Au3TaSe2Te2 in Cmm2, #35
functional: PET-OMAD-S (machine-learned potential)
E_form: -0.21 eV atom⁻¹

zirconium indium nitride Zr2InN in R3m, #160
functional: LDA
remark: doubtful: it includes the strain energy of another functional's geometry
E_form: -1.33 eV atom⁻¹

tantalum oxide Ta2O5 in C2/m, #12, biaxially strained by -2% in the (100) plane
functional: AM05
calculated band-gap energy: 3.12 eV
measured: unstrained Ta2O5 (phase not stated): band gap = 4.2 eV (300 K)

V2MoFe in Fm-3m
functional: revTPSS
mean atomic volume: 12.7 Å³ per atom

CdZn3SeTe3 in Amm2, #38
functional: DD-r2SCANH
calculated band-gap energy: 2.04 eV

Nb4Co4Ga2BiSb in I-4, #82
functional: HSE06
E_form: -0.20 eV atom⁻¹

MoNi2Al3 intermetallic in P4/mmm, #123
functional: HSE06
electronic DOS in a window of about ±0.2 eV centered on the Fermi energy: 0.274 states/eV per atom

Au3Ag2In intermetallic in P-6m2, #187
functional: LDA
electronic DOS in a window of about ±0.2 eV centered on the Fermi energy: 0.285 states/eV per atom

vanadium gallium carbide V2GaC in R3m, #160
functional: PBEsol
mean ρ0 × λ over crystal directions: 12.72 10⁻¹⁶ Ω m²
(ρλ)_ab: 9.501 10⁻¹⁶ Ω m²
out-of-plane (c-axis) ρλ product: 39.41 10⁻¹⁶ Ω m²
VRH Poisson's ratio: 0.210
longitudinal acoustic velocity (polycrystalline average): 7.510 km s⁻¹
S-wave velocity of the polycrystalline material: 4.551 km s⁻¹

Pd4Ag3 in I4/mmm
functional: PBEsol
electronic DOS in a window of about ±0.2 eV centered on the Fermi energy: 0.854 states/eV per atom

W8SiGe3 in P422
functional: HSE06
E_form: 0.24 eV atom⁻¹

PdSeO3 in P21/m, -2.4% biaxial strain in the (001) plane
functional: LDA
remark: without LO-TO splitting
highest optical phonon frequency at Γ: 629 cm⁻¹

AuHS in Aem2, #39
functional: HSE06+D3(BJ)
calculated band-gap energy: 2.61 eV

iridium gallium sulfide IrGaS in Pmn21, #31
functional: MACE-MPA-0 (machine-learned potential)
remark: without LO-TO splitting
highest optical phonon frequency at Γ: 304 cm⁻¹

Sn2Si5C in Cmm2, #35
functional: PBEsol+D3
E_form: 0.34 eV atom⁻¹

In3Al2N3Sb2 in R3m, #160
functional: HISS
electronic DOS in a window of about ±0.2 eV centered on the Fermi energy: 0.137 states/eV per atom

Cd4Zn2Se3STe2 in C2
functional: HSE06
E_form: -0.71 eV atom⁻¹

TiCoIrSn in I-4m2
functional: SevenNet-0 (machine-learned potential)
remark: doubtful: it relaxed to a cell whose proportions differ from the given one's by over 8%
E_form: -0.49 eV atom⁻¹

titanium gallium germanide Ti4GaGe in P4/mmm, #123
functional: r²SCAN
mean atomic volume: 16.0 Å³ per atom

ZrPtSe3Te in P3m1
functional: r2SCAN+rVV10
mean atomic volume: 25.0 Å³ per atom

Co7In intermetallic in Fm-3m, #225, in the Rh7In lattice
functional: HSEsol
net magnetization: 1.69 μB per atom

half-Heusler ZrNiGe, biaxially strained by +1.5% in the (001) plane
functional: PET-OMat-S (machine-learned potential)
remark: without LO-TO splitting
highest optical phonon frequency at Γ: 240 cm⁻¹

calcium platinum nitride CaPtN in P42/mmc, #131, biaxially strained by +4.5% in the (110) plane
functional: optB88-vdW
electronic DOS in a window of about ±0.2 eV centered on the Fermi energy: 0.309 states/eV per atom
strain-induced change in total energy: 20.63 meV/atom
average in-plane stress (tensile positive): 4.148 GPa

WMo2Cr intermetallic in F-43m, #216, biaxially strained by -2.25% in the (001) plane
functional: LDA
remark: without LO-TO splitting
highest optical phonon frequency at Γ: 283 cm⁻¹

Li2TlPO4 in I-42m
functional: HSE06
remark: without LO-TO splitting
highest optical phonon frequency at Γ: 994 cm⁻¹

SO2Cl2 in Fdd2, #43, at 4 GPa
functional: r2SCAN+D3(BJ)
length of lattice vector a: 9.354 angstrom
b-axis lattice constant: 13.32 angstrom
D_calc: 2.584 g/cc
average distance from each atom to its closest neighbor: 1.649 angstrom
minimum first-shell coordination distance d_min of Cl: 1.990 angstrom
longest Cl–X distance (X = first-shell neighbor): 1.990 angstrom

Mn2GeS4 in I-42m
functional: PBEsol
softest optical mode frequency at q = 0 (negative if unstable): 71.76 cm⁻¹

Ga2Al2B2Sb5P in C2, #5
functional: PBEsol
mean atomic volume: 23.4 Å³ per atom

tantalum zirconium titanium nitride Ta3ZrTi2N6 in P4/mmm, #123
functional: PBEsol+DMFT
largest local d moment surviving at long times in the paramagnet: 0.130 μB
largest instantaneous d-electron local moment: 1.462 μB
quasiparticle mass enhancement: 1.097

L12 Pt3Ga in Pm-3m
functional: HSE06
softest optical mode frequency at q = 0 (negative if unstable): 100.0 cm⁻¹

3R-WS2 in R3m, #160, -2.4% [1-100] uniaxial strain
functional: optB86b-vdW
softest optical mode frequency at q = 0 (negative if unstable): 293.0 cm⁻¹

francium lutetium fluoride Fr3LuF6 in I4/m, #87
functional: r2SCAN+D3(BJ)
ε∞ (isotropic average): 2.303
long-wavelength refractive index n∞ averaged over polarisation directions: 1.518
ne − no: 0.011